{"formula": "amorphous SiO2 with 4.1 OH per nm²", "case": "SiH3Cl adsorbed, 1.45 nm² cell", "xc": "ωB97M-V//r2SCAN+rVV10", "remark": "not checked against measurements; one patch of a glass that a learned potential made; the slab has a lower form", "adsorption energy for molecular (undissociated) adsorption, negative if favorable [eV]": -0.60}
{"formula": "β-Si3N4(0001) surface terminated with 6.0 OH nm⁻² and 6.0 NH nm⁻²", "case": "H2O adsorbed on a full inhibitor layer of bis(dimethylamino)dimethylsilane (bound by SiMe2(NMe2)2 + H* → SiC4H12N* + C2H7N; 2.0 per nm²), 1.50 nm² cell", "xc": "ωB97M-V//r2SCAN+rVV10", "remark": "r2SCAN+rVV10 missed its lab check on layers' densities and losses; the slab has a lower form", "adsorption energy for molecular (undissociated) adsorption, negative if favorable [eV]": -0.31}
{"formula": "bare ruthenium(0001)", "case": "tetrakis(dimethylamido)hafnium adsorbed on a full inhibitor layer of N,N-dimethylaniline (bound by PhNMe2 → C8H10N* + ½ H2; 1.9 per nm²), 1.57 nm² cell", "xc": "optB88-vdW//r2SCAN+rVV10", "remark": "not checked against measurements", "adsorption energy for molecular (undissociated) adsorption, negative if favorable [eV]": -1.05}
{"formula": "amorphous Al2O3 with 7.2 OH per nm²", "case": "bis(ethylbenzene)molybdenum adsorbed on a full inhibitor layer of butylphosphonic acid (bound by BuPO3H2 + OH* → PC4H10O3* + H2O; 5.4 per nm²), 1.11 nm² cell", "xc": "optB88-vdW//r2SCAN+rVV10", "remark": "not checked against measurements; crowded by its periodic images; one patch of a glass that a learned potential made; the reference layer relaxed to a lower form; the slab has a lower form", "adsorption energy for molecular (undissociated) adsorption, negative if favorable [eV]": -1.10}
{"formula": "a-HfO2 with an OH site density of 6.7 sites/nm²", "case": "bis(ethylcyclopentadienyl)ruthenium adsorbed, 1.19 nm² cell", "xc": "ωB97M-V//r2SCAN+rVV10", "remark": "not checked against measurements; crowded by its periodic images; one patch of a glass that a learned potential made", "adsorption energy for molecular (undissociated) adsorption, negative if favorable [eV]": -1.52}
{"formula": "clean (100) surface of TiN", "case": "acetylacetone (enol) adsorbed, 1.16 nm² cell", "xc": "optB88-vdW//r2SCAN+rVV10", "remark": "not checked against measurements", "adsorption energy for molecular (undissociated) adsorption, negative if favorable [eV]": -1.95}